crystal	symmetry	method	result
Pb₈Ti₈O₂₃	Pm	r²SCAN+U	elastic constant (C11) 153 GPa; elastic constant (C12) 79.6 GPa; elastic constant (C13) 45.3 GPa; elastic constant (C22) 209 GPa; elastic constant (C23) 83.7 GPa; elastic constant (C33) 177 GPa
VBSe₃	R-3	r²SCAN+rVV10	elastic constant (C11) 142 GPa; elastic constant (C12) 38.6 GPa; elastic constant (C13) 23.6 GPa; elastic constant (C33) 45.8 GPa; elastic constant (C44) 12.7 GPa; elastic constant (C14) -0.1 GPa